First-principles data

Li3AgCd2Ge2Se6Te2 in P1 by mBEEF (remark: doubtful: it includes the strain energy of another functional's geometry) => energy of mixing ΔE_mix (reference states: Li₂CdGeSe₃Te and Ag₂CdGeSe₃Te, both in space group Cm) -0.471 meV per atom